First-principles data

trigonal InGaSb2(11-20) slab (P3m1), thickness t = 8.9 Å
functional: HSE03
CBM depth below vacuum: 3.70 eV

tetragonal SiGeC2(100) slab (P-4m2), hydrogen-terminated film, 11.0 Å thick
functional: SCAN
CBM depth below vacuum: 2.65 eV

rhombohedral BiSbTe3 (R3m), two-dimensional structure, 2-layer stack
functional: PBE+D3(BJ)
remark: doubtful
CBM depth below vacuum: 4.42 eV

SnSSe (P3m1), sheet, 3 layers
functional: BLYP+D3
remark: doubtful
CBM depth below vacuum: 5.18 eV

cubic SnGe(110) slab (F-43m), hydrogen-terminated film, 4.3 Å thick
functional: GGA-PBEsol
CBM depth below vacuum: 3.39 eV

orthorhombic SnSiO4(010) slab (Cmmm), thickness t = 9.8 Å
functional: HSE06@PBE
CBM depth below vacuum: 5.44 eV

tungsten(IV) selenide, neutral selenium-site vacancy (VSe) in a sheet, 36-site supercell
functional: PW91
remark: doubtful
CBM depth below vacuum: 3.95 eV

InBr3 (C2/m), sheet, 2 layers
functional: LAK
CBM depth below vacuum: 3.99 eV

karrooite (MgTi2O5) (Cmcm), (001) surface, 15.2 Å film
functional: r²SCAN+rVV10
CBM depth below vacuum: 3.82 eV

scandium(III) chloride, two-dimensional structure
functional: GGA-PBEsol
CBM depth below vacuum: 4.34 eV

trigonal zinc silicon nitride(11-20) slab (P3m1), thickness t = 9.1 Å
functional: r²SCAN
CBM depth below vacuum: 3.79 eV

rhombohedral MgZnO2(11-20) slab (R3m), thickness t = 6.5 Å
functional: GGA-PBE
CBM depth below vacuum: 3.67 eV